Calculated properties

According to HSE06, a Se atom occupying a C lattice site in 4H-SiC (lowest-energy structure taken separately for each charge) (remark: not checked against measurements) has a lowest principal value of the elastic dipole (positive if it expands the crystal) (charge +2, Fermi level at the valence band top) of 12.7 eV, a middle principal value of the elastic dipole (positive if it expands the crystal) (charge +2, Fermi level at the valence band top) of 22.0 eV and a highest principal value of the elastic dipole (positive if it expands the crystal) (charge +2, Fermi level at the valence band top) of 22.0 eV. At the HSE06 level, a N atom occupying an O lattice site adjacent to an O-site vacancy in m-HfO2 (lowest-energy structure taken separately for each charge) (remark: not checked against measurements) shows a lowest principal value of the elastic dipole (positive if it expands the crystal) (charge -1, Fermi level at the valence band top) of -1.5 eV, a middle principal value of the elastic dipole (positive if it expands the crystal) (charge -1, Fermi level at the valence band top) of -1.0 eV and a highest principal value of the elastic dipole (positive if it expands the crystal) (charge -1, Fermi level at the valence band top) of 4.5 eV.